DFT results

Q: What does DFT-PBEsol give for tin on the titanium site (Sn_Ti) in tetragonal TiSrO3 (I4/mcm) (substituted fraction x = 1/8)?
A: The lattice constant a is 5.517 Å, the lattice constant c is 7.874 Å, the mean distance from the doped site to its 6 nearest neighbours is 2.032 Å and the change in volume per atom is 1.522 %.